## bare m-ZrO2(001) in a rearranged geometry after 1:2 exchange of oxygen for bromine at 2.8 O sites/nm², reaction O(surface) + Br2(g) → 2 Br(surface) + 1/2 O2(g), 1.07 nm^2 surface supercell
HSE06//r2SCAN+rVV10 results
remark: not checked against measurements; a rebuilt layer, which a real surface needn't reach
mean ΔE_rxn from zero up to this coverage: -0.03 eV

## α-quartz SiO2(0001) with 9.7 F per nm², after adsorbing 1.4 HF per nm², reaction HF(g) → HF(surface, split or whole), 1.44 nm² cell
RPBE//r2SCAN+rVV10 results
remark: not checked against measurements; a rebuilt layer, which a real surface needn't reach
mean ΔE_rxn from zero up to this coverage: -0.29 eV
mean reaction energy between 0.7 nm⁻² and this coverage: -0.33 eV

## 4H-SiC(0001), with one H on each top Si atom, after replacing 3.1 H per nm² by I, reaction H(surface) + HI(g) → I(surface) + H2(g), 0.98 nm² cell
RPBE//r2SCAN+rVV10 results
remark: r2SCAN+rVV10 missed its lab check on metals; on the hexagonally stacked one of this polytype's two terraces
mean ΔE_rxn from zero up to this coverage: -0.38 eV
mean reaction energy between 1.0 nm⁻² and this coverage: -0.37 eV

## reconstructed clean C54-TiSi2(001) after adsorption of 3.8 I per nm², reaction I(g) → I(surface), 1.57 nm^2 surface supercell
r2SCAN+rVV10 results
remark: not checked against measurements; a rebuilt layer, which a real surface needn't reach; r2SCAN+rVV10's magnetism here may be an artefact
mean ΔE_rxn from zero up to this coverage: -3.09 eV

## clean W(100) surface after uptake of 30.0 F atoms/nm², reaction 1/2 F2(g) → F(surface), 0.80 nm^2 surface supercell
r2SCAN+rVV10 results
remark: this method missed its lab check; a rebuilt layer, which a real surface needn't reach; r2SCAN+rVV10's magnetism here may be an artefact
mean ΔE_rxn from zero up to this coverage: -3.83 eV
mean reaction energy between 20.0 nm⁻² and this coverage: -3.30 eV

## clean Nb(110) surface after uptake of 6.5 S atoms/nm², reaction S(g) → S(surface), 0.92 nm^2 surface supercell
r2SCAN+rVV10 results
remark: this method missed its lab check
mean ΔE_rxn from zero up to this coverage: -6.54 eV

## initially bare Au(111), after adsorbing 1.1 O per nm², reaction 1/2 O2(g) → O(surface), 0.87 nm² cell
rev-vdW-DF2//r2SCAN+rVV10 results
remark: r2SCAN+rVV10 missed its lab check
mean ΔE_rxn from zero up to this coverage: -0.13 eV

## clean Rh(100) surface after uptake of 0.9 S atoms/nm², reaction S(g) → S(surface), 1.15 nm^2 surface supercell
RPBE//r2SCAN+rVV10 results
remark: r2SCAN+rVV10 missed its lab check
mean ΔE_rxn from zero up to this coverage: -5.44 eV

## Ge(100)-(2×1):H (one H on each dimer atom) with 1.6 H per nm² replaced by F, reaction H(surface) + 1/2 F2(g) → F(surface) + 1/2 H2(g), 1.28 nm^2 surface supercell
RPBE//r2SCAN+rVV10 results
remark: r2SCAN+rVV10 missed its lab check on metals
mean ΔE_rxn from zero up to this coverage: -2.99 eV

## SrO-terminated tetragonal SrTiO3(001), initially bare, with 2.5 O per nm² each replaced by 2 Cl, reaction O(surface) + 2 HCl(g) → 2 Cl(surface) + H2O(g), 1.21 nm^2 surface supercell
r2SCAN+rVV10 results
remark: not checked against measurements; a rebuilt layer, which a real surface needn't reach
mean ΔE_rxn from zero up to this coverage: -3.12 eV
mean reaction energy between 0.8 nm⁻² and this coverage: -2.87 eV

## initially bare wurtzite ZnO(10-10), after adsorbing 4.5 H per nm², reaction 1/2 H2(g) → H(surface), 1.34 nm² cell
HSE06//r2SCAN+rVV10 results
remark: not checked against measurements
mean ΔE_rxn from zero up to this coverage: -0.34 eV
mean reaction energy between 1.5 nm⁻² and this coverage: -0.37 eV

## initially clean NiSi(010) (Pnma setting, b the shortest axis) after adsorption of 28.3 O/nm², reaction 1/2 O2(g) → O(surface), 1.13 nm^2 surface supercell
r2SCAN+rVV10 results
remark: not checked against measurements; a rebuilt layer, which a real surface needn't reach; r2SCAN+rVV10's magnetism here may be an artefact; the starting surface has a lower form
mean ΔE_rxn from zero up to this coverage: -4.01 eV
mean reaction energy between 21.3 nm⁻² and this coverage: -3.93 eV

## H-adsorbed GaN(10-10) (θ = 6.1 H/nm², initially adsorbate-free surface), reaction 1/2 H2(g) → H(surface), 0.99 nm^2 surface supercell
RPBE//r2SCAN+rVV10 results
remark: not checked against measurements
mean ΔE_rxn from zero up to this coverage: -0.79 eV
mean reaction energy between 4.1 nm⁻² and this coverage: -0.70 eV

## diamond(111), with one H on each top C atom, after adsorbing 4.6 H per nm², reaction 1/2 H2(g) → H(surface), 0.88 nm^2 surface supercell
r2SCAN+rVV10 results
remark: this method missed its lab check on metals; a rebuilt layer, which a real surface needn't reach
mean ΔE_rxn from zero up to this coverage: 0.79 eV
mean reaction energy between 2.3 nm⁻² and this coverage: 0.48 eV

## hydroxylated bixbyite Y2O3(111), with 3.1 bridging OH per nm², after replacing 3.1 OH per nm² by Br, reaction OH(surface) + 1/2 Br2(g) → Br(surface) + 1/2 O2(g) + 1/2 H2(g), 1.94 nm² cell
r2SCAN+rVV10 results
remark: not checked against measurements
mean ΔE_rxn from zero up to this coverage: 1.19 eV

## AlN(0001), with three F for every four top Al atoms, after replacing 4.0 N per nm² by 3 F each, reaction N(surface) + 3 HF(g) → 3 F(surface) + NH3(g), 1.00 nm² cell
HSE06//r2SCAN+rVV10 results
remark: not checked against measurements; a rebuilt layer, which a real surface needn't reach; the polar slab has an unscreened field
mean ΔE_rxn from zero up to this coverage: -4.06 eV
mean reaction energy between 3.0 nm⁻² and this coverage: -3.79 eV